DFT results

r2SCAN ΔSCF on r2SCAN+rVV10 geometries gives a C atom (in C4H12N2Si; bonded to 3 H and N; one of 4 alike) of reacted SiH2(NMe2)2 (split into C4H13N2Si (on Ru) and H (on Ru)) on pristine Ru(0001) (adsorbed at a surface density of 0.99 × 10¹⁴ per cm²) (remark: not checked against measurements; other products may be lower) an initial-state part of the C 1s shift (relative to C bonded to 3 H and N in gaseous SiH2(NMe2)2, after adding the adsorbate-free surface's work function) of 1.21 eV.

r2SCAN ΔSCF on r2SCAN+rVV10 geometries gives a C atom (bonded to 3 H and Si; one of 4 alike) of intact adsorbed SiMe3(NHSiMe3) on bare Mo(110) (coverage 0.89 per nm²) (remark: not checked against measurements) an initial-state part of the C 1s shift (relative to C bonded to 3 H and Si in gaseous SiMe3(NHSiMe3), after adding the adsorbate-free surface's work function) of 1.63 eV.